Simulation summary

r2SCAN predicts that BaSi2-type SrGe2 has a nearest-neighbour spacing d(Ge–Ge) of 2.53 angstrom and a NN Sr–Ge separation of 3.24 angstrom.
r2SCAN gives Li2Pt3Sb2 [R3m] a NN Li–Pt separation of 2.63 angstrom and a NN Pt–Sb separation of 2.66 angstrom.
r2SCAN+rVV10 predicts that RbLiHgSe2 [I-4m2] has a NN Hg–Se separation of 2.68 angstrom, a NN Li–Se separation of 2.68 angstrom and a NN Rb–Se separation of 3.62 angstrom.
r2SCAN gives Ca3ZnAl3Sn2 [P-62m] a NN Zn–Al separation of 2.80 angstrom, a NN Al–Sn separation of 2.91 angstrom and a NN Ca–Zn separation of 2.99 angstrom.
r2SCAN+rVV10 predicts that ReF7 [P-1] has a NN Re–F separation of 1.83 angstrom.
r2SCAN+U gives Nd2MgFeO6 [P21/c] a NN Fe–O separation of 1.86 angstrom, a NN Mg–O separation of 2.00 angstrom and a NN Nd–O separation of 2.37 angstrom.
r2SCAN+U gives Cs4CaMn3F12 [Im-3m] a NN Mn–F separation of 2.12 angstrom, a NN Ca–F separation of 2.26 angstrom and a NN Cs–F separation of 3.10 angstrom.
r2SCAN gives NbV2W3Mo6 [Cmmm] a NN V–Mo separation of 2.68 angstrom, a NN Nb–Mo separation of 2.71 angstrom, a NN W–Mo separation of 2.72 angstrom and a nearest-neighbour spacing d(W–W) of 2.73 angstrom.